compound; symmetry; system; method; remark; Q_int (equilibrium, Nb-rich, from the most stable site) [eV]; Q_int (equilibrium, N-rich, from the most stable site) [eV]
NbN (niobium(III) nitride); No. 187; Ag solute, Δμ_i ≤ 0 and vacancy E_f ≥ 0 as the only bounds on the rich limits, no limits from other compounds; optB86b-vdW on r2SCAN geometries; "not checked against measurements; a lower, disordered structure isn't counted; this route is in doubt"; 9.76; 12.43